Ni₁₂CuGe₃ (space group P4/mmm, no. 123) by r2SCAN → shear elastic modulus 91 GPa, Young modulus 238 GPa
ordered In₂Se₂.₅S₀.₅ (space group C2/m, no. 12) by r2SCAN → mass per unit volume 5.74 g/cm^3, energy relative to competing phases 83 meV atom⁻¹, cohesive energy per atom 3.14 eV/atom
La₂CoO₄ (space group P4₂/ncm, no. 138) by HSE06 → calculated E_gap 2.92 eV
Fe3GaSi2 (space group P212121) by r2SCAN → shear elastic modulus 107 GPa, Young modulus 266 GPa